Calculated properties

Task: estimate the MACE-MPA-0+D3(BJ) (machine-learned potential) result for trigonal IrAgS2 (space group P-3m1).
Answer: c11 177.2 GPa, c12 88.37 GPa, c13 77.33 GPa, c33 108.7 GPa and c44 -15.15 GPa

Task: estimate the PBEsol result for cubic In2AgSc (space group Fm-3m).
Answer: speed of sound (longitudinal, polycrystalline) 3.661 km s⁻¹, transverse acoustic velocity vT in polycrystalline form 1.679 km s⁻¹ and elastic Debye temperature θD 205.8 K

Task: estimate the HSE06 result for tetragonal BaSrCa4P2Bi2 (space group I4mm).
Answer: calculated band gap 1.6 eV

Q: What does LDA give for tetragonal FeMnGe2 (space group P4/mmm) (biaxially strained by -1.5% in the (100) plane)?
A: The near-Fermi-level density of states (DOS, window half-width ≈ 0.2 eV) is 0.825 states/eV per atom, the average Fermi velocity is 2.911 10⁵ m/s, the spin polarisation in the vicinity of the Fermi level is -21.80 % and the highest spin moment of any atom is 0.527 μB.